First-principles data

DFT-HSE06 predicts that Br_Se (next to 1 Cd, 2 Pb and 3 Sn) in monoclinic lead cadmium tin selenide (PbCdSn₂Se₄) (space group P2/m, monoclinic) (1 in 16) has a computed gap between filled and empty levels of 0.000 eV.

DFT-HSE06 predicts that Se_Ge in chalcopyrite cadmium germanium arsenide (25% Se) has a computed gap between filled and empty levels of 0.000 eV.

DFT-HSE06 predicts that Fe_Mn in rhombohedral CaMnC₂O₆ (space group R3̄, rhombohedral) (1 in 4) has a computed gap between filled and empty levels of 4.077 eV, a net spin moment of the cell of 19 μB and a largest spin moment on one atom of 4.613 μB.

DFT (LDA) gives a neutral Se interstitial in Hf2SnSe6 (space group C2/m) (27-atom cell) a computed gap between filled and empty levels of 0.000 eV.